First-principles data

Task: estimate the PW6B95-D3(BJ)//ωB97X-D3(BJ) result for the gas-phase formation of SiCl(CH₃)₃ and CH₄ from Si(CH₃)₄ and HCl by protonolysis.
Answer: reaction enthalpy ΔHr (298 K) -117.9 kJ/mol

Q: What does r2SCAN-D4//ωB97X-D3(BJ) give for the gas-phase dissociative ionization e⁻ + HfF2(NMe2)2 → HfF(NMe2)2⁺ + F + 2 e⁻ (remark: not checked against measurements)?
A: The thermochemical threshold at 0 K is 12.92 eV.

Q: What does HSE06 ΔSCF on r2SCAN+rVV10 geometries give for a Si atom (bonded to 2 N and 2 C) of intact adsorbed SiMe2(NMe2)2 on amorphous InGaZnO4 with 6.9 OH per nm² (coverage 0.86 per nm²) (remark: not checked against measurements; one small patch, and a learned potential made the glass; the surface is metastable, as it has a lower form; a bond of the surface opens)?
A: The XPS chemical shift of Si 2p3/2 relative to silicon bonded to 2 N and 2 C in gaseous BDMADMS is 0.17 eV.

Task: estimate the harmonic transition-state theory on rev-vdW-DF2 result for the reaction SiHBr* → SiBr* + H* on Si-terminated Mo3Si(110) (remark: this method missed its lab check on barriers).
Answer: log10 of the forward rate constant in s⁻¹ at 200 °C 10.9, log10 of the forward rate constant in s⁻¹ at 300 °C 11.4 and log10 of the forward rate constant in s⁻¹ at 400 °C 11.7

Q: What does LDA on r2SCAN+rVV10 geometries give for an unsupported (010) nanosheet comprising 6 cationic layers of m-Hf₀.₅Zr₀.₅O₂ (P21/c) (Hf and Zr in alternate planes, with 1 HF taken up on each face per 27 Å² cell) (remark: not checked against measurements)?
A: The surface formation energy (mean of both faces, relative to the crystal and free HF at 0 K) is 0.32 J/m2, the ΔE vs. bulk m-phase (P21/c) and free HF at 0 K is 88.3 meV per cation and the energy of adsorption on the initially bare film, per HF (negative when energetically favoured) is -2.201 eV.

Q: What does PBEsol + non-self-consistent spin-orbit coupling on rescaled r2SCAN geometries give for a free-standing 1.18 nm diameter [111] nanowire of PtAl (P213) (64 atoms per repeat, as Al32Pt32)?
A: The g(EF), electronic density of states per atom at the Fermi level is 0.426 states/(eV atom).

Q: What does ωB97X-D3(BJ) give for gaseous SrH2 (name: strontium dihydride)?
A: The center-to-ligand Sr-H separation is 2.180 Å and the H–Sr–H valence angle is 133 degrees.

Task: estimate the PBEsol ΔSCF on r2SCAN+rVV10 geometries result for a Cl atom (bonded to 3 Ir of the surface) of the adsorbed product of the step BCl3 → BCl2* + Cl* on clean Ir(111) (coverage 0.98 per nm²) (remark: not checked against measurements; the product may have lower forms).
Answer: ΔEB(Cl 2p3/2) relative to B-bonded Cl in BCl₃ gas with the surface's pre-adsorption work function added -2.34 eV

Task: estimate the r2SCAN+rVV10 result for hydroxylated α-quartz SiO₂(0001) with 9.7 geminal silanols per nm², after adsorption of 4.2 HCl per nm² (1.44 nm² cell).
Answer: E_VBM − E_vac of the slab -8.37 eV and E_LUMO − E_vac of the slab -2.63 eV

Q: What does PW6B95-D3(BJ)//ωB97X-D3(BJ) give for the gas-phase reaction SiCl(CH3)3 + Si(OH)3(Si(OH)3) → Si(CH3)3(Si(OH)3) + SiCl(OH)3 (second reactant: a molecular model of an oxygen vacancy, which is an Si-Si bond; surface modeled: silica) (remark: not checked against measurements)?
A: The reaction enthalpy ΔHr (298 K) is 9.3 kJ/mol.

Q: What does PW6B95-D3(BJ)//ωB97X-D3(BJ) give for the gas-phase ligand exchange Ru(EtCp)2 + Al(CH3)3 → Ru(EtCp)(CH3) + Al(EtCp)(CH3)2 (remark: not checked against measurements)?
A: The relative enthalpy ΔH of the singlet TS in step 2 of 2 at 298 K (separated reactants as zero) is 193.9 kJ/mol.

Q: What does transition-state theory on rev-vdW-DF2//r2SCAN+rVV10 give for the reaction SiMe3Cl → SiC3H9* + Cl* (SiMe3Cl = chlorotrimethylsilane) on bare Mo(110) (1.12 nm² cell, gas at 10 Pa) (remark: this method missed its lab check on sticking probabilities; with estimated vibrations)?
A: The base-10 logarithm of the per-site net rate in s⁻¹ at 150 °C, assuming no competing reactions is 3.6, the base-10 logarithm of the per-site net rate in s⁻¹ at 250 °C, assuming no competing reactions is 3.0, the base-10 logarithm of the per-site net rate in s⁻¹ at 350 °C, assuming no competing reactions is 2.6 and the base-10 logarithm of the per-site net rate in s⁻¹ at 450 °C, assuming no competing reactions is 2.1.

Task: estimate the rev-vdW-DF2 result for Al adsorbed on free-standing single-layer 2H-MoSe₂ (remark: depends on the cell's size; not checked against measurements).
Answer: binding energy of the free neutral atom to the sheet (positive if bound) 1.39 eV

Task: estimate the HSE06 (relaxed in HSE06) result for incorporated water (one molecule, as H2O or two hydroxyls) in amorphous In-Ga-Zn-O with [In]:[Ga]:[Zn] = 1:1:2 (at a site beside a void where it rests at charge 0 as two hydroxyls, with O bonded to Zn at 1.92 Å, Zn at 2.08 Å, In at 2.35 Å, and O bonded to Ga at 1.83 Å, Zn at 1.97 Å, Fermi level at the conduction band minimum, against water vapour) (remark: a learned potential made the glass; not checked against measurements, and a related check on crystals missed; without dispersion; one site in one model).
Answer: formation energy of the defect in the 0 charge state -1.42 eV

Task: estimate the LAK on r2SCAN geometries result for an O atom (bonded to 3 In and 1 Ga; 3.91 Å from the defect) at interstitial H (charge -1; as a hydroxyl; nearest metals Ga at 2.4 Å, In at 2.5 Å, Ga at 3.0 Å, In at 3.3 Å and Ga at 3.3 Å) in amorphous In-Ga-Zn oxide (In:Ga:Zn = 1:2:1) (remark: such values missed their lab check; a learned potential made the glass; metals trap two of the electrons, and in HSE06 such forms are almost never as stable as charge +1; includes a lasting rearrangement of the glass).
Answer: ¹⁷O quadrupolar coupling constant C_Q 3.67 MHz

Q: What does HSE06+D3(BJ)//r2SCAN+rVV10 give for a 4-atom Cu cluster on monolayer MoTe2 (lowest form found, unreacted with the surface) (remark: the same calculation in r2SCAN+rVV10 missed its lab check)?
A: The island binding energy per atom with respect to well-separated adatoms (> 0 if bound) is 0.47 eV, the binding energy per atom relative to free atoms (positive = bound) is 2.09 eV and the reaction energy for dissociation into adsorbed fragments of 2 and 2 atoms is 1.23 eV.

Q: What does PBEsol give for an isolated Cu adatom on Cu(100) with in-surface Au at a concentration of 1/4 ML (remark: not checked against measurements; the added element's arrangement is assumed)?
A: The adatom migration barrier for hopping in the most favorable direction is 0.643 eV and the exchange diffusion barrier with a surface atom is 0.655 eV.

Q: What does rev-vdW-DF2//r2SCAN+rVV10 give for the reaction MoO2Cl2 → MoO2Cl* + Cl* at a full inhibitor layer of butylphosphonic acid (bound by BuPO3H2 → PC4H10O3* + ½ H2; 5.7 per nm²) on clean Ru(0001) (1.57 nm² cell) (remark: not checked against measurements; includes a rearrangement of the surface; the inhibitors move aside, over an unknown barrier; the reference layer relaxed to a lower form)?
A: The reaction energy before product desorption, relative to the separated reactants is -0.29 eV.

Task: estimate the r2SCAN result for layered h-AlN (constrained flat) with 16.7% In on the cation sublattice and the dopants successively filling adjacent c-planes (stress-free, Al40In8N48 cell) (remark: not checked against measurements).
Answer: lattice parameter a 3.376 Å and c-axis lattice constant 4.336 Å

Q: What does r2SCAN-D4//PBE0-D3(BJ) give for the gas-phase reaction GeMe3(NHEt) → GeMe3(NH2) + C2H4 (remark: not checked against measurements)?
A: The ΔrH(298 K) is 69.7 kJ/mol.

Task: estimate the transition-state theory on optB88-vdW//r2SCAN+rVV10 (no better than guessing on published processes) result for the initial uptake of HfCl4 after the inhibitor trimethoxy(propyl)silane (100 Pa; a full layer wherever it stays) on H/Si(100)-(2×1) (1 H per dimer atom) vs a-SiO₂ (OH density 4.1 nm⁻²) (precursor at 10 Pa) (remark: r2SCAN+rVV10 missed its lab check on sticking probabilities; first steps on ideal surfaces, not a film's selectivity; one patch of a glass that a learned potential made; the limits are for a further step that takes 1 s or no time; the slab has a lower form; this approach missed its lab check on selectivity).
Answer: lower bound on log10 of the ratio of the uptake rate on H-terminated Si to that on SiO₂ at 150 °C -18.9, lower bound on log10 of the ratio of the uptake rate on H-terminated Si to that on SiO₂ at 250 °C -8.4, lower bound on log10 of the ratio of the uptake rate on H-terminated Si to that on SiO₂ at 350 °C -6.9, upper limit on the base-10 logarithm of the ratio of precursor uptake rates on hydrogen-passivated silicon versus SiO₂ at 150 °C -12.3, upper limit on the base-10 logarithm of the ratio of precursor uptake rates on hydrogen-passivated silicon versus SiO₂ at 250 °C -3.0 and upper limit on the base-10 logarithm of the ratio of precursor uptake rates on hydrogen-passivated silicon versus SiO₂ at 350 °C -2.4

Task: estimate the ωB97M-V//ωB97X-D3(BJ) result for the gas-phase dissociative ionization e⁻ + MoCl2(OMe) → MoCl2⁺ + OCH3 + 2 e⁻ (remark: not checked against measurements).
Answer: thermochemical threshold at 0 K 12.48 eV

Q: What does r2SCAN+rVV10 give for an unsupported (011) nanosheet comprising 8 cationic layers of m-HfO₂ (P21/c) (with 3 × (O added as a peroxide) on each face per 37 Å² cell) (remark: the same calculation in HSE06 missed its lab check; the k-mesh can miss a band edge)?
A: The bulk-referenced IP of the surface with the higher vacuum energy is 8.97 eV and the E_vac − E_VBM(bulk) on the side with the lower vacuum level is 7.74 eV.

Q: What does HSE06 on r2SCAN geometries give for InGaZnO4 (R3m) with Al on 25% of the Zn sites (3.1×10²¹ cm⁻³) (crystal with Ga and Zn in separate layers, periodic array of neutral dopants, at the undoped r2SCAN lattice, no spin-orbit coupling) (remark: not checked against measurements)?
A: The impurity scattering potential for electrons (rms matrix element times cell volume) at q = 1.12 Å⁻¹ and 2.69 eV from the conduction band edge is 3 eV Å³.